Sc$_2$RuIr [Fm-3m]; GW (G0W0@PBE); computed energy gap: 0.0 eV
LaScPtNiZn$_4$ [Amm2]; r²SCAN; density of states within about 0.2 eV of the Fermi energy: 0.457 states/eV per atom
C$_{12}$H$_{10}$P$_2$Te$_2$ [P1]; HSE06+D3; computed energy gap: 1.8 eV
ordered GaP$_{0.5}$Sb$_{0.5}$ [P3m1], P3m1 atomic arrangement with 25% mixed pairs; r²SCAN; lattice parameter a: 4.087 angstrom; c-axis length: 13.49 angstrom; theoretical density: 4.971 g/cm3; average nearest-neighbor distance ⟨d$_{NN}$⟩: 2.458 angstrom